DFT results

formula & symmetry & method & remark & result \\
\hline
Co2PdPt & P4/nmm, tetragonal & SevenNet-l3i5 (machine-learned potential) & - & frequency of the lowest Γ-point optical mode (negative values denote imaginary frequencies) 53.93 cm^-1 \\
Au2Pt7 & P-31m, trigonal & EAM (force field) & - & frequency of the lowest Γ-point optical mode (negative values denote imaginary frequencies) 51.51 cm^-1 \\
Hg3S2Se & Cc, monoclinic & SevenNet-l3i5 (machine-learned potential) & - & frequency of the lowest Γ-point optical mode (negative values denote imaginary frequencies) 21.56 cm^-1 \\
MgS3Sr2 & P-3m1, trigonal & PBEsol & - & frequency of the lowest Γ-point optical mode (negative values denote imaginary frequencies) 90.99 cm^-1 \\
MnFe3Co3 & R3m & MEAM (force field) & - & frequency of the lowest Γ-point optical mode (negative values denote imaginary frequencies) 52.29 cm^-1 \\
TiNbNi2Zn2 & P-3m1 & PET-OMat-S (machine-learned potential) & - & frequency of the lowest Γ-point optical mode (negative values denote imaginary frequencies) 90.01 cm^-1 \\
Ga2N7Sc5 & C2/m, monoclinic & MACE-MPA-0 (machine-learned potential) & - & frequency of the lowest Γ-point optical mode (negative values denote imaginary frequencies) -60.29 cm^-1 \\
AuNiSb & F-43m, cubic & PBEsol & - & frequency of the lowest Γ-point optical mode (negative values denote imaginary frequencies) 117.0 cm^-1 \\
Cs5AgBr4 & I4/mmm & PBEsol & - & frequency of the lowest Γ-point optical mode (negative values denote imaginary frequencies) 13.81 cm^-1; mean clamped-ion dielectric constant 3.192; long-wavelength index of refraction (isotropic average) 1.787 \\
Sc2Se3 (scandium(III) selenide) & R-3m, rhombohedral & rVV10 & - & frequency of the lowest Γ-point optical mode (negative values denote imaginary frequencies) 61.15 cm^-1 \\
Al5Co2Ni2Ru & Cm, monoclinic & PBEsol & doubtful: it relaxed to a cell whose proportions differ from the given one's by over 8% & frequency of the lowest Γ-point optical mode (negative values denote imaginary frequencies) 119.1 cm^-1 \\
La2NiY & P4mm, tetragonal & PBEsol & - & frequency of the lowest Γ-point optical mode (negative values denote imaginary frequencies) 49.68 cm^-1 \\
Ba2RhNi2 & R-3m & PBEsol & - & frequency of the lowest Γ-point optical mode (negative values denote imaginary frequencies) 27.85 cm^-1 \\
Cu8Ga6Ni & R-3, rhombohedral & PET-OMat-S (machine-learned potential) & - & frequency of the lowest Γ-point optical mode (negative values denote imaginary frequencies) 26.62 cm^-1 \\
HfN5NbZr3 & I4mm, tetragonal & PBEsol & - & frequency of the lowest Γ-point optical mode (negative values denote imaginary frequencies) 95.10 cm^-1 \\
Ba2MgAu6Si & R-3m & PBEsol & - & frequency of the lowest Γ-point optical mode (negative values denote imaginary frequencies) 27.45 cm^-1 \\